Mn substituting for Si at the coincidence interface of Si-terminated CoSi2(111) with N-terminated wurtzite AlN(000-1), most stable site, one solute atom per 1.10 nm², matched at 9:13 surface cells, rotated by 13.9°, AlN strained by 0.7% and 0.7% | DFT (r2SCAN) (remark: an idealized interface, with no sites tried inside the AlN) | smallest Mn-N spacing around the Mn solute 2.17 Å | smallest Mn-Co spacing around the Mn solute 2.51 Å | smallest Mn-Si spacing around the Mn solute 2.51 Å | smallest Mn-Al spacing around the Mn solute 2.61 Å | q_Bader of the Mn solute 0.92 e | magnetic moment of the Mn solute (Hirshfeld) 3.73 Bohr magnetons